Simulation summary

Q: What does GGA-PBEsol give for a (100)-oriented Si3C2Ge surface [I-4m2, no. 119] (slab thickness = 4.9 Å)?
A: The WF is 5.0 eV.

Task: estimate the PBE+D3(BJ) result for a (101)-oriented CuAu-type MgIn surface (slab thickness = 13.1 Å) (remark: doubtful: it includes the strain energy of another functional's geometry).
Answer: surface energy per unit area 0.7 J/m²

Task: estimate the GGA-PBEsol result for a (11-20)-oriented CdGa4As4S surface [R3m, no. 160] (slab thickness = 8.0 Å).
Answer: IP 5.2 eV

Task: estimate the MACE-MPA-0 (machine-learned potential) result for Au2In2SnSb [Amm2, no. 38].
Answer: Voigt–Reuss–Hill shear modulus 9.27 GPa, Hill-averaged Young's modulus 26.46 GPa, maximum zone-centre vibrational frequency of the computational cell 128.5 cm⁻¹, enthalpy of mixing ΔH_mix from the Amm2 end members AuInSn and AuInSb -5.550 meV per atom, VRH Poisson's ratio 0.427 and aggregate compressional wave velocity VP 2.804 km s⁻¹

Q: What does GGA-PBEsol give for a neutral C interstitial in orthorhombic PtSi [Pnma] (32-atom cell)?
A: The maximum atomic displacement in the host lattice is 0.375 angstrom.

Task: estimate the GGA-PBE result for a (100)-oriented Al5N3As2 surface [I-4m2, no. 119] (slab thickness = 5.3 Å).
Answer: surface energy per unit area 1.0 J/m²

Q: What does PET-MAD-S 1.6 (machine-learned potential) give for a neutral Zn-on-Mg antisite (site 2 of 2) in MgZnO2 [P3m1] (32-atom cell, from the pure elements)?
A: The E_form is 2.4 eV.

Q: What does r²SCAN give for a neutral Ga-on-As antisite (next to 3 Al and 1 Ga) in Ga2AlPAs2 [P3m1] (24-atom cell, from the pure elements) (remark: doubtful: it includes the strain energy of another functional's geometry)?
A: The E_form is 2.7 eV.

Q: What does GGA-PBEsol give for the (100) surface of NaZnAs [P4/nmm] (8.2 Å film)?
A: The conduction band minimum below the vacuum level is 3.2 eV.

Task: estimate the GGA-PBE result for Ga substituting for Fe (next to 4 Fe, 4 Ni and 4 Pt) in Fe3Pt2Ni3 [P-4m2] (8.33% Ga).
Answer: density of electronic states g(E) within roughly 0.4 eV on either side of the Fermi level 0.948 states/eV per atom, spin polarization near EF -51.07 %, net spin magnetisation per cell 41.91 Bohr magnetons and maximum spin magnetic moment on a single atom 2.902 Bohr magnetons

Task: estimate the GGA-PBE result for an Al-for-Cu substitution in CuTi2S4 [I4_1/amd, no. 141] (substitution level 1/4).
Answer: density of electronic states g(E) within roughly 0.4 eV on either side of the Fermi level 0.545 states/eV per atom

Q: What does GGA-PBE give for a Bi-for-Si substitution in NbSiC2 [P6_3mc, no. 186] (substitution level 1/8)?
A: The density of electronic states g(E) within roughly 0.4 eV on either side of the Fermi level is 0.382 states/eV per atom.